Computed values

Within LAK on r2SCAN geometries, an In atom (bonded to 6 O at 2.09 to 2.33 Å) in amorphous indium-gallium oxide (3:1 In:Ga) (non-defective cell, melt-quench realization 7) (remark: such values missed their lab check, which had only other elements; a learned potential made the glass; the sign means little, as η is near 1) is found to have a C_Q(¹¹⁵In) of 184 MHz.
An In atom (bonded to 4 O; 3.71 Å from the defect) at an O vacancy (charge 0; the missing O was bonded to 4 In; nearest metals In at 1.7 Å, In at 2.4 Å, In at 2.5 Å, In at 2.8 Å and Zn at 3.7 Å) in amorphous In-Zn oxide (In:Zn = 2:1) was studied in r2SCAN meta-GGA (remark: such values missed their lab check, which had only other elements; a learned potential made the glass; includes a lasting rearrangement of the glass), where its C_Q(¹¹⁵In) equals 361 MHz and its electric field gradient asymmetry parameter equals 0.31.
An In atom (bonded to 5 O; to 6 O without the defect; 3.85 Å from the defect) at an O vacancy with one H 2.8 Å away (charge -1; as H on metal; the missing O was bonded to 2 In and 2 Ga; the metals nearest to the vacant site are In at 1.8 Å, Ga at 1.9 Å, In at 2.2 Å, Ga at 2.5 Å and Ga at 3.6 Å) in amorphous indium-gallium oxide (2:1 In:Ga) was studied in HSE06 on r2SCAN geometries (remark: such values missed their lab check, which had only other elements; a learned potential made the glass; metals trap two of the electrons, and in HSE06 such forms are almost never as stable as charge +1; includes a lasting rearrangement of the glass), where its C_Q(¹¹⁵In) equals 386 MHz.
Within LAK on r2SCAN geometries, an In atom (bonded to 6 O at 2.15 to 2.28 Å) in amorphous In-Ga-Zn oxide (In:Ga:Zn = 1:4:1) (defect-free, quenched sample 4) (remark: such values missed their lab check, which had only other elements; a learned potential made the glass) is found to have a C_Q(¹¹⁵In) of 70 MHz.
An In atom (bonded to 5 O; 3.23 Å from the defect) at an O vacancy with one H 3.3 Å away (charge -1; as H on metal; the missing O was bonded to 2 Ga and 1 Zn; the metals nearest to the vacant site are In at 1.5 Å, Ga at 1.8 Å, Zn at 2.1 Å, In at 3.2 Å and Ga at 3.3 Å) in amorphous indium gallium zinc oxide with an atomic ratio of In:Ga:Zn = 1:2:1 was studied in r2SCAN meta-GGA (remark: such values missed their lab check, which had only other elements; a learned potential made the glass; metals trap two of the electrons, and in HSE06 such forms are almost never as stable as charge +1), where its C_Q(¹¹⁵In) equals 240 MHz and its electric field gradient asymmetry parameter equals 0.28.
An In atom (bonded to 6 O; 3.80 Å from the defect) at an O vacancy holding one H (charge +1; as H on metal; the missing O was bonded to 4 In; nearest metals In at 2.1 Å, In at 2.1 Å, In at 2.5 Å, In at 2.9 Å and Zn at 3.7 Å) in amorphous indium gallium zinc oxide with an atomic ratio of In:Ga:Zn = 10:1:1 was studied in r2SCAN meta-GGA (remark: such values missed their lab check, which had only other elements; a learned potential made the glass), where its C_Q(¹¹⁵In) equals 239 MHz and its electric field gradient asymmetry parameter equals 0.50.
An In atom (bonded to 5 O; 3.96 Å from the defect) at an O vacancy holding one H (charge +1; as H on metal; the missing O was bonded to 3 In and 1 Ga; nearest metals Ga at 1.9 Å, In at 2.1 Å, In at 2.3 Å, In at 2.7 Å and In at 3.6 Å) in amorphous In-Ga oxide (In:Ga = 1:2) was studied in r2SCAN meta-GGA (remark: such values missed their lab check, which had only other elements; a learned potential made the glass), where its C_Q(¹¹⁵In) equals 206 MHz and its electric field gradient asymmetry parameter equals 0.74.
Within r2SCAN with semicore states, an In atom (bonded to 6 O at 2.11 to 2.43 Å) in amorphous In-Ga oxide (In:Ga = 1:5) (defect-free, quenched sample 6) (remark: such values missed their lab check, which had only other elements; a learned potential made the glass) is found to have a C_Q(¹¹⁵In) of -185 MHz.
An In atom (bonded to 6 O; 3.67 Å from the defect) at an O vacancy (charge 0; the missing O was bonded to 4 In; nearest metals In at 1.7 Å, In at 2.0 Å, In at 2.3 Å, In at 2.7 Å and In at 3.4 Å) in In2O3 in the amorphous state was studied in r2SCAN meta-GGA (remark: such values missed their lab check, which had only other elements; a learned potential made the glass), where its C_Q(¹¹⁵In) equals 131 MHz and its electric field gradient asymmetry parameter equals 0.67.
Within r2SCAN meta-GGA, an In atom (bonded to 5 O; to 6 O without the defect; 2.68 Å from the defect) at an O vacancy (charge +2; the missing O was bonded to 3 In and 1 Zn; nearest metals Zn at 1.8 Å, In at 2.5 Å, In at 2.7 Å, In at 2.7 Å and Zn at 3.0 Å) in amorphous indium-zinc oxide (1:1 In:Zn) (remark: such values missed their lab check, which had only other elements; a learned potential made the glass; includes a lasting rearrangement of the glass) is found to have a C_Q(¹¹⁵In) of -190 MHz and an electric field gradient asymmetry parameter of 0.75.
An In atom (bonded to 6 O at 2.06 to 2.29 Å) in amorphous indium gallium zinc oxide with an atomic ratio of In:Ga:Zn = 3:2:1 (non-defective cell, melt-quench realization 7) was studied in LAK on r2SCAN geometries (remark: such values missed their lab check, which had only other elements; a learned potential made the glass), where its C_Q(¹¹⁵In) equals -172 MHz.
Within LAK on r2SCAN geometries, an In atom (bonded to 5 O; 3.23 Å from the defect) at interstitial H (charge -1; as H on metal; nearest metals Zn at 1.7 Å, Zn at 1.7 Å, In at 3.2 Å, In at 3.2 Å and Zn at 3.5 Å) in amorphous indium gallium zinc oxide with an atomic ratio of In:Ga:Zn = 2:1:2 (remark: such values missed their lab check, which had only other elements; a learned potential made the glass; usually not the lowest form at this charge) is found to have a C_Q(¹¹⁵In) of -209 MHz.
An In atom (bonded to 5 O; 3.90 Å from the defect) at interstitial H (charge -1; as H on metal; nearest metals Ga at 1.5 Å, Ga at 2.7 Å, Ga at 2.8 Å, Ga at 3.2 Å and Zn at 3.3 Å) in InGaZnO4 in a low-density amorphous state at 5.53 g/cm³ was studied in r2SCAN meta-GGA (remark: such values missed their lab check, which had only other elements; a learned potential made the glass; usually not the lowest form at this charge; includes a lasting rearrangement of the glass), where its C_Q(¹¹⁵In) equals 287 MHz and its electric field gradient asymmetry parameter equals 0.22.
An In atom (bonded to 6 O; 3.45 Å from the defect) at interstitial H (charge -1; as a hydroxyl; nearest metals Zn at 2.6 Å, In at 2.6 Å, In at 2.7 Å, In at 2.8 Å and In at 2.8 Å) in amorphous In-Zn oxide (In:Zn = 5:1) was studied in HSE06 on r2SCAN geometries (remark: such values missed their lab check, which had only other elements; a learned potential made the glass; it may ionize in a larger cell; metals trap two of the electrons, and in HSE06 such forms are almost never as stable as charge +1; includes a lasting rearrangement of the glass; the sign means little, as η is near 1), where its C_Q(¹¹⁵In) equals 153 MHz.
An In atom (bonded to 6 O at 2.16 to 2.34 Å) in amorphous In-Ga-Zn oxide (In:Ga:Zn = 2:3:1) (defect-free, quenched sample 3) was studied in LAK on r2SCAN geometries (remark: such values missed their lab check, which had only other elements; a learned potential made the glass), where its C_Q(¹¹⁵In) equals 98 MHz.
An In atom (bonded to 5 O; 3.35 Å from the defect) at interstitial H (charge +1; as a hydroxyl; nearest metals Ga at 2.6 Å, In at 2.6 Å, In at 2.8 Å, In at 3.0 Å and In at 3.3 Å) in amorphous In-Ga-Zn oxide (In:Ga:Zn = 4:1:1) was studied in r2SCAN meta-GGA (remark: such values missed their lab check, which had only other elements; a learned potential made the glass; the structure isn't a minimum in HSE06; includes a lasting rearrangement of the glass), where its C_Q(¹¹⁵In) equals -330 MHz and its electric field gradient asymmetry parameter equals 0.08.